Computed values

With r²SCAN, we obtain for Au2GaSn (Pmmn) a volume of 20.8 Å³ per atom. With r²SCAN, we obtain for MnNi2Pt (P4/mmm) a volume of 12.6 Å³ per atom. With r²SCAN, we obtain for PdAg5 (Immm) a volume of 17.2 Å³ per atom. Calculations on C9H13FN6O3 (P-1) with r²SCAN+rVV10 yield a volume of 8.6 Å³ per atom. With r²SCAN, we obtain for Nd2H2SeS (P-3m1) a volume of 17.8 Å³ per atom. With r²SCAN, we obtain for BaSrSnO4 (Cmcm) a volume of 15.7 Å³ per atom. With r²SCAN, we obtain for CaCu9Sn4 (I4/mcm) a volume of 16.2 Å³ per atom. Calculations on SrY4Pd5 (P4/mmm) with r²SCAN yield a volume of 22.2 Å³ per atom. Calculations on TlPdCl3 (Pm-3m) with r²SCAN yield a volume of 24.1 Å³ per atom. With r²SCAN, we obtain for TaNb2Co9 (R-3m) a volume of 11.9 Å³ per atom. Calculations on VFe4Pt5 (P4/mmm) with r²SCAN yield a volume of 13.9 Å³ per atom. Calculations on Ra2NiPuO6 (Fm-3m) with r²SCAN+U yield a volume of 14.8 Å³ per atom. With r²SCAN+U, we obtain for Ba2FeO3F (P4/nmm) a volume of 15.9 Å³ per atom. With r²SCAN+rVV10, we obtain for FrLiMgPo2 (I-4m2) a volume of 36.0 Å³ per atom. With r²SCAN, we obtain for C14 Laves phase CaCd2 a volume of 24.9 Å³ per atom. Calculations on Y2Co2Si2C (C2/m) with r²SCAN yield a volume of 15.3 Å³ per atom.